Calculated properties

triclinic C10H12Cl4MnN2 [P-1, No. 2] by r²SCAN+rVV10 -> ΔHf -0.33 eV/atom
triclinic Zn6Ga2Al [P-1, No. 2] by r²SCAN -> average net Bader charge per Zn atom -0.03 e, average net Bader charge per Ga atom -0.29 e, average net Bader charge per Al atom 0.73 e
Y3Pt2Ge4 [C2/m] by r²SCAN -> calculated Eg^SOC 0.00 eV
monoclinic Co3RhAs4 [Pm, No. 6] by HSE06 -> calculated band gap 0.00 eV
orthorhombic LaPt2Zn [Pmmn, No. 59] by r²SCAN -> n(La 5d) per atom summed over filled states 2.1, mean energy of the filled lanthanum 5d states measured from the Fermi level -2.91 eV, n(La 4f) per atom summed over filled states 0.2, mean energy of the filled lanthanum 4f states measured from the Fermi level -2.35 eV, n(Pt 5d) per atom summed over filled states 9.1, mean energy of the filled platinum 5d states measured from the Fermi level -3.21 eV
Ni6In2C [P4/mmm] by r²SCAN -> volume scaling exponent of the magnetic moment 4.03, bulk modulus B 176 GPa
monoclinic MnZn6Ga2 [C2/m, No. 12] by r²SCAN -> principal EFG component Vzz at the Mn site 0.60 ×10²¹ V/m², asymmetry parameter of the electric field gradient at Mn 0.72, magnitude of CQ(Mn) 4.80 MHz, frequency of the uppermost Mn NQR line 1.33 MHz, principal EFG component Vzz at the Ga site 3.97 ×10²¹ V/m², asymmetry parameter of the electric field gradient at Ga 0.15
cubic ScZrFe2 [Fm-3m, No. 225] by r²SCAN -> nearest-neighbour bond length d(Sc–Fe) 2.77 Å, nearest-neighbour bond length d(Zr–Fe) 2.77 Å
monoclinic Gd(HF)(BF4)2F [P21/m, No. 11] by r²SCAN -> incompressibility 49 GPa
rhombohedral Ti3IrSe8 [R-3m, No. 166] by r²SCAN+rVV10 -> N(EF) 0.37 per eV per atom
cubic CuIr5S8 [F-43m, No. 216] by r²SCAN -> interband ε2 at 0.5 eV 22, interband ε2 at 0.75 eV 40, interband ε2 at 1 eV 21, interband ε2 at 1.25 eV 12, interband ε2 at 1.5 eV 7.0, interband ε2 at 2 eV 9.0
tetragonal WCr8 [I4/mmm, No. 139] by r²SCAN -> calculated Eg^SOC 0.00 eV
Gd2ReB6 [Pbam] by r²SCAN -> free-carrier plasma frequency 2.18 eV, rms Fermi velocity ⟨v_F²⟩^(1/2) 2.92 ×10⁵ m/s, figure of merit ρ0λ 33.5 ×10⁻¹⁶ Ω m², smallest principal plasma frequency 1.45 eV, largest intraband plasma frequency 2.96 eV, product of bulk resistivity and mean free path (ρ0λ) along the optimal axis 19.1 ×10⁻¹⁶ Ω m²
monoclinic K2MgZr2Se6 [C2/m, No. 12] by r²SCAN+rVV10 -> energy above hull (E_hull) 0.0 meV per atom, cohesive energy 4.48 eV/atom, density ρ 4.15 g/cc
hexagonal La2YCu6 [P6/mmm, No. 191] by r²SCAN -> interband ε2 at 3 eV 9.9, interband ε2 at 5 eV 4.7
orthorhombic K2MoBr4F2 [Fmmm, No. 69] by r²SCAN+U+rVV10 shifted to the HSE06 gap -> zero-frequency electronic refractive index 1.87, electronic dielectric constant 3.49, real part of the complex refractive index at 589 nm 1.94, birefringence Δn at long wavelengths 0.209, birefringence at 589 nm 0.272, direct absorption onset at α = 1 μm⁻¹ 2.84 eV
AgHfF5 [Immm] by r²SCAN -> hydrostatic pressure coefficient of the energy gap -52.7 meV/GPa, calculated band-gap deformation potential dE_g/d ln V 2.08 eV, calculated logarithmic volume derivative of the minimum direct bandgap 1.58 eV, bulk modulus B 39.4 GPa
ScZnSi [P63/mmc] by r²SCAN -> avg. Bader vol. (Sc) 11.5 Å³, avg. Bader vol. (Zn) 16.4 Å³, avg. Bader vol. (Si) 22.9 Å³
monoclinic NaBiO2 [P2/c, No. 13] by r²SCAN -> n(Bi 6s) per atom summed over filled states 1.6, bismuth 6s band centre (filled states only, valence band top at zero) -8.33 eV, n(Bi 6p) per atom summed over filled states 1.5, bismuth 6p band centre (filled states only, valence band top at zero) -3.26 eV, n(O 2p) per atom summed over filled states 5.1, oxygen 2p band centre (filled states only, valence band top at zero) -2.14 eV
rhombohedral Ni2Fe3Nb(PO4)6 [R3, No. 146] by r²SCAN+U -> average electron effective mass 24.00 m_0
TlCaCo2Br8 [P-1] by r²SCAN+U+rVV10 -> m*h (16° off [11−1]) 2.9 m_0, hole mass 22° off the (010) normal 8.5 m_0, hole eff. mass (17° from a) 20 m_0
cubic La5Rh3In2 [I213, No. 199] by r²SCAN -> unscreened Drude ħω_p 1.73 eV, lowest-energy plasmon 11.07 eV, opaque-surface solar absorptance α_sol 47 %, luminous transmittance T_lum for a 10 nm thin film 24 %, average imaginary part of the interband relative permittivity (800–2500 nm) 34
hexagonal Ca2PtGa3 [P63/mmc, No. 194] by r²SCAN -> N(EF) 0.33 per eV per atom
Rh3PtGa [C2/c] by r²SCAN -> n(Rh 4d) per atom summed over filled states 8.2, mean energy of the filled rhodium 4d states measured from the Fermi level -2.77 eV, n(Pt 5d) per atom summed over filled states 8.8, mean energy of the filled platinum 5d states measured from the Fermi level -3.97 eV, n(Ga 4s) per atom summed over filled states 1.1, mean energy of the filled gallium 4s states measured from the Fermi level -7.51 eV